| formula | space group | system | method | remark | energy measured from that of the Cm ordering with an unlike-pair fraction of 44% [meV atom⁻¹] |
|---|---|---|---|---|---|
| Ga2AlAs3 | Cm | ordering with Cm symmetry, 50% of pairs unlike | DFT-PBEsol | doubtful: it includes the strain energy of another functional's geometry | 0.365 |
| GaAlP2 | Cm | ordering with Cm symmetry, 50% of pairs unlike | MACE-MPA-0+D3(BJ) (machine-learned potential) | - | -0.176 |
| GaAl2N3 | Cm | ordering with Cm symmetry, 39% of pairs unlike | DFT-PBE | - | -0.815 |
| AlGaAs2 | Cm | ordering with Cm symmetry, 50% of pairs unlike | DFT-PBEsol | - | 0.230 |
| Cd2SSe | Cm | ordering with Cm symmetry, 50% of pairs unlike | DFT (r2SCAN) | - | -1.042 |